Within r²SCAN, the (110) surface of ZrTaTc2 (Fm-3m) is found to have an adsorption energy of O by r2SCAN of -2.346 eV.
Within r²SCAN+rVV10, triclinic Ru$_{11}$ReO$_{48}$ (P1) is found to have a bulk modulus of 17 GPa.
Within r²SCAN, orthorhombic Nb$_{4}$Au (Fmmm) is found to have a shear modulus of 43 GPa and a Young's modulus of 119 GPa.
monoclinic Sr$_{3}$Ga$_{2}$P$_{4}$ (C2/c) was studied in DD-RSH-CAM with spin-orbit coupling, where its theoretical band gap equals 1.92 eV.